At the CCSD(T)//ωB97X-D3(BJ) level, the protolytic elimination of CH4 from In(CH3)3 + CH3OH to form In(CH3O)(CH3)2 in the gas phase (remark: the same calculation in ωB97M-V missed its lab check on activation energies; its basis overbinds saddles with such heavy atoms, so the barrier is probably too low) shows an enthalpy of activation at 298 K (singlet pathway, from separated reactants) of 27.0 kJ/mol. At the HSE06 level, a sulfur interstitial defect (S_i) in diamond (carbon) (in the lowest form on its migration path) (remark: the same calculation in r2SCAN missed its lab check) shows a lowest principal value of the force dipole tensor at defect charge q = 0 (positive when it dilates the crystal) of 24.0 eV, a middle principal value of the elastic dipole tensor P_ij at q = 0 (positive = expands the crystal) of 34.2 eV and a largest principal value of the elastic dipole tensor in charge state 0 (positive for lattice expansion) of 88.6 eV.